We ran DFT (r2SCAN) on ScMn2Pd9 (P4/mmm) and found that its log moment slope with log volume is 0.21 and its hydrostatic bulk modulus is 160 GPa. We ran DFT (r2SCAN) on Ba8AgIn2 (C2/m) and found that its log moment slope with log volume is 1.22 and its hydrostatic bulk modulus is 13.3 GPa. We ran DFT (r2SCAN) on intermetallic ScRu$_{3}$Ga$_{2}$ (Cmmm, no. 65) and found that its log moment slope with log volume is 3.44 and its hydrostatic bulk modulus is 187 GPa. When Ca$_{5}$Ge$_{2}$Bi (I4/mcm, no. 140) is calculated with DFT (r2SCAN), the log moment slope with log volume is -0.33 and the hydrostatic bulk modulus is 40.3 GPa.